Calculated properties

Compound  Space group  Method  Result
half-Heusler NiTiGe  -  the study of doping limits (r2SCAN+rVV10, against HSE06's band edges)  Fermi-level limit for hole doping, measured upward from the top of the valence band -0.24 eV; n-type Fermi-level limit below EC -0.82 eV
CuAl2PS2  I-4m2  the study of doping limits (r2SCAN, against HSE06's band edges)  Fermi-level limit for hole doping, measured upward from the top of the valence band 0.44 eV; n-type Fermi-level limit below EC 0.67 eV; doping limit (lesser of n-type and p-type) 0.44 eV
tetragonal InMg2LiTe4  I-4, No. 82  the study of doping limits (r2SCAN, against HSE06's band edges)  Fermi-level limit for hole doping, measured upward from the top of the valence band 0.88 eV; n-type Fermi-level limit below EC 0.49 eV; doping limit (lesser of n-type and p-type) 0.49 eV
orthorhombic InBiSrBaS5  Cmc2_1, No. 36  the study of doping limits (r2SCAN+rVV10, against HSE06's band edges)  Fermi-level limit for hole doping, measured upward from the top of the valence band 0.43 eV; n-type Fermi-level limit below EC 0.60 eV; larger of the n-type and p-type doping limits 0.60 eV
tetragonal NbTaK2O6  P4mm, No. 99  the study of doping limits (r2SCAN, against HSE06's band edges)  Fermi-level limit for hole doping, measured upward from the top of the valence band 0.96 eV; n-type Fermi-level limit below EC -1.23 eV
monoclinic Al5LiSb4Te2  C2, No. 5  the study of doping limits (r2SCAN+rVV10, against HSE06's band edges)  Fermi-level limit for hole doping, measured upward from the top of the valence band 0.63 eV; n-type Fermi-level limit below EC 0.53 eV; doping limit (lesser of n-type and p-type) 0.53 eV
Mo2TeI2  Cmcm  the study of doping limits (r2SCAN+rVV10, against HSE06's band edges)  Fermi-level limit for hole doping, measured upward from the top of the valence band -0.74 eV; n-type Fermi-level limit below EC 0.60 eV
rhombohedral HgSr2O3  R-3m, No. 166  the study of doping limits (r2SCAN+rVV10, against HSE06's band edges)  Fermi-level limit for hole doping, measured upward from the top of the valence band 0.10 eV
tetragonal Zn2CdMgSe4  I-42m, No. 121  the study of doping limits (r2SCAN+rVV10, against HSE06's band edges)  Fermi-level limit for hole doping, measured upward from the top of the valence band -0.08 eV; n-type Fermi-level limit below EC -0.19 eV; larger of the n-type and p-type doping limits -0.08 eV
hexagonal ScCsSe2  P6_3/mmc, No. 194  the study of doping limits (r2SCAN, against HSE06's band edges)  Fermi-level limit for hole doping, measured upward from the top of the valence band -0.27 eV; n-type Fermi-level limit below EC -0.03 eV; larger of the n-type and p-type doping limits -0.03 eV
monoclinic InTe  P2/m, No. 10  the study of doping limits (r2SCAN+rVV10, against HSE06's band edges)  Fermi-level limit for hole doping, measured upward from the top of the valence band -0.13 eV
monoclinic Ba2Te3Se3  Cm, No. 8  the study of doping limits (r2SCAN, against HSE06's band edges)  Fermi-level limit for hole doping, measured upward from the top of the valence band 0.08 eV